First-principles data

crystal  case  functional  remark  principal ¹⁹⁷Au hyperfine value (smallest in size) [MHz]  principal ¹⁹⁷Au hyperfine value (middle in size) [MHz]  principal ¹⁹⁷Au hyperfine value (largest in size) [MHz]  core-polarization part of the isotropic ¹⁹⁷Au hyperfine coupling [MHz]
diamond cubic silicon  nearest-neighbor Se_Si–Au_Si pair, charge 0, spin 1/2, about Cs symmetry, nucleus: Au with 3 Si at 2.35 to 2.37 Å and 1 Se at 2.76 Å, part of the defect and with the most spin  DFT-HSE06  transition-metal guests' couplings missed their lab check; sensitive to the k-mesh; the orbital term is left out, and may be large  -4.05  -61.6  -71.1  -6.00